Calculated properties

Within PBEsol (partly with r2SCAN force constants) + T-matrix and Boltzmann transport, a rhenium-on-indium substitution (ReIn) in indium phosphide (defect conc. 1E20/cm³, charge 0) (remark: the same calculation in r2SCAN missed its lab check; from a small supercell, whose images affect the defect strongly) is found to have a phonon thermal conductivity at 300 K with the defect's mass mismatch but unchanged force constants of 28.1 W/m·K and a LTC at 300 K with the defect modelled solely by changes in interatomic force constants of 28.1 W/m·K. Within PBEsol (partly with r2SCAN force constants) + T-matrix and Boltzmann transport, a nitrogen-on-arsenic substitution (NAs) in cubic boron arsenide (q = -1, S = 1/2, N relaxed off-site, no electron-phonon scattering, defect density 1e20 cm⁻³) (remark: the same calculation in r2SCAN missed its lab check on dopants that give free carriers; leaves out scattering by the defect's spin or reorientation; from a small supercell, whose images affect the defect strongly) is found to have a κ_lat at 300 K with boundary scattering (L = 20 nm) of 17.4 W/m·K, a κ_lat at 300 K with boundary scattering (L = 100 nm) of 42.7 W/m·K and a κ_lat at 300 K with boundary scattering (L = 1000 nm) of 78.7 W/m·K. A niobium-on-magnesium substitution (NbMg) in magnesium oxide (1×10²⁰ cm⁻³ of defects in the +3 charge state, neglecting phonon-carrier scattering) was studied in PBEsol (partly with r2SCAN force constants) + T-matrix and Boltzmann transport (remark: the same calculation in r2SCAN missed its lab check on dopants that give free carriers; the defect's scattering is probably a little low), where its LTC at 300 K with the defect modelled solely by changes in interatomic force constants equals 41.8 W/m·K. Arsenic in an interstitial position (As_i) in silicon (1×10²⁰ cm⁻³ of defects in the +1 charge state, neglecting phonon-carrier scattering) was studied in HSE06 (partly with r2SCAN force constants) + T-matrix and Boltzmann transport (remark: the same calculation in r2SCAN missed its lab check on dopants that give free carriers; from a small supercell, whose images affect the defect strongly), where its κ_lat at 300 K with boundary scattering (L = 20 nm) equals 11.8 W/m·K, its κ_lat at 300 K with boundary scattering (L = 100 nm) equals 20.0 W/m·K and its κ_lat at 300 K with boundary scattering (L = 1000 nm) equals 29.1 W/m·K. Within HSE06 (partly with r2SCAN force constants) + T-matrix and Boltzmann transport, a tantalum-on-gallium substitution (TaGa) in gallium arsenide (neutral charge state, spin moment 2 μ_B, defect density 1×10²⁰ cm⁻³) (remark: the same calculation in r2SCAN missed its lab check; leaves out scattering by the defect's spin or reorientation; from a small supercell, whose images affect the defect strongly) is found to have a κ_lat at 300 K with boundary scattering (L = 20 nm) of 5.93 W/m·K, a κ_lat at 300 K with boundary scattering (L = 100 nm) of 11.5 W/m·K and a κ_lat at 300 K with boundary scattering (L = 1000 nm) of 19.0 W/m·K. Interstitial Zn in 3C-SiC (F-43m) (charge +2, no free-carrier scattering, 1e20 defects/cm³) was studied in HSE06 (partly with r2SCAN force constants) + T-matrix and Boltzmann transport (remark: the same calculation in r2SCAN missed its lab check on dopants that give free carriers; the defect's scattering is probably a little low; may not be converged in the phonon mesh), where its lattice thermal conductivity at 300 K with defect scattering from force-constant changes only (defect mass neglected) equals 310 W/m·K. A tantalum-on-zinc substitution (TaZn) in indium gallium zinc oxide (R3m) (ordered cell, q = +3, no phonon-electron scattering, n_def = 1e20 cm⁻³, isotropic average) was studied in HSE06 (partly with r2SCAN force constants) + T-matrix and Boltzmann transport (remark: the same calculation in r2SCAN missed its lab check on dopants that give free carriers; the defect's scattering is probably a little low; the real, disordered material conducts heat much less well), where its LTC at 300 K with the defect modelled solely by changes in interatomic force constants equals 18.3 W/m·K. Within r2SCAN + T-matrix and Boltzmann transport, Ge on In's site in zinc-blende InAs (F-43m) (charge +1, no free-carrier scattering, 1e20 defects/cm³) (remark: this method missed its lab check on dopants that give free carriers; the defect's scattering is probably a little low; the host's gap nearly or wholly closes in this functional) is found to have a LTC at 300 K with the defect modelled solely by changes in interatomic force constants of 20.0 W/m·K. Si on Sb's site in AlSb (F-43m) (charge -1, no free-carrier scattering, 1e20 defects/cm³) was studied in HSE06 (partly with r2SCAN force constants) + T-matrix and Boltzmann transport (remark: the same calculation in r2SCAN missed its lab check on dopants that give free carriers; the defect's scattering is probably a little low), where its LTC at 300 K with the defect modelled solely by changes in interatomic force constants equals 60.5 W/m·K. Within HSE06 (partly with r2SCAN force constants) + T-matrix and Boltzmann transport, K on Al's site in wurtzite AlN (P63mc) (charge -2, no free-carrier scattering, 1e20 defects/cm³, averaged over directions) (remark: the same calculation in r2SCAN missed its lab check on dopants that give free carriers; the defect's scattering is probably a little low) is found to have a κ_lat at 300 K with boundary scattering (L = 20 nm) of 26.4 W/m·K, a κ_lat at 300 K with boundary scattering (L = 100 nm) of 50.5 W/m·K and a κ_lat at 300 K with boundary scattering (L = 1000 nm) of 76.4 W/m·K. A sodium-on-gallium substitution (NaGa) in α-gallium oxide (direction-averaged, q = -2, n_def = 1e20 cm⁻³, carrier-phonon scattering not included) was studied in r2SCAN + T-matrix and Boltzmann transport (remark: this method missed its lab check on dopants that give free carriers), where its phonon thermal conductivity at 300 K with the defect's mass mismatch but unchanged force constants equals 15.9 W/m·K. An antimony-on-boron substitution (SbB) in zinc-blende boron nitride (1 × 10²⁰ cm⁻³ defects in the +1 charge state, 1 unpaired electron each, excluding scattering by free carriers) was studied in PBEsol (partly with r2SCAN force constants) + T-matrix and Boltzmann transport (remark: the same calculation in r2SCAN missed its lab check on dopants that give free carriers; the defect's scattering is probably a little low; leaves out scattering by the defect's spin or reorientation; from a small supercell, whose images affect the defect strongly), where its κ_lat at 300 K with boundary scattering (L = 20 nm) equals 54.5 W/m·K, its κ_lat at 300 K with boundary scattering (L = 100 nm) equals 123 W/m·K and its κ_lat at 300 K with boundary scattering (L = 1000 nm) equals 191 W/m·K. Within PBEsol (partly with r2SCAN force constants) + T-matrix and Boltzmann transport, a zinc-on-aluminum substitution (ZnAl) in α-alumina (direction-averaged, q = -1, n_def = 1e20 cm⁻³, carrier-phonon scattering not included) (remark: the same calculation in r2SCAN missed its lab check on dopants that give free carriers; the defect's scattering is probably a little low) is found to have a κ_lat at 300 K with boundary scattering (L = 20 nm) of 11.0 W/m·K, a κ_lat at 300 K with boundary scattering (L = 100 nm) of 17.1 W/m·K and a κ_lat at 300 K with boundary scattering (L = 1000 nm) of 24.6 W/m·K. Within r2SCAN + T-matrix and Boltzmann transport, a substitutional fluorine impurity (FC) in diamond (carbon) (1 × 10²⁰ cm⁻³ defects in the +2 charge state, 1 unpaired electron each, excluding scattering by free carriers) (remark: this method missed its lab check on dopants that give free carriers; leaves out scattering by the defect's spin or reorientation) is found to have a phonon thermal conductivity at 300 K with the defect's mass mismatch but unchanged force constants of 1620 W/m·K and a LTC at 300 K with the defect modelled solely by changes in interatomic force constants of 658 W/m·K. A sodium-on-tin substitution (NaSn) in rutile tin dioxide (1×10²⁰ cm⁻³ of defects in the -3 charge state, neglecting phonon-carrier scattering) was studied in r2SCAN + T-matrix and Boltzmann transport (remark: this method missed its lab check on dopants that give free carriers; the defect's scattering is probably a little low; the change in the bonds probably reaches beyond the atoms calculated), where its in-plane (⊥ c) lattice thermal conductivity at 300 K equals 29.7 W/m·K and its lattice contribution to the thermal conductivity in the c direction at 300 K equals 39.5 W/m·K. A hafnium-on-germanium substitution (HfGe) in zinc-blende GeSi (ordered cell, q = 0, Hf relaxed off-site) was studied in r2SCAN + T-matrix and Boltzmann transport (remark: this method missed its lab check; rough, as it's largely extrapolated to long waves; the real, disordered material conducts heat much less well), where its lattice thermal conductivity at 300 K for a defect concentration of 1 × 10²¹ cm⁻³ equals 9.27 W/m·K.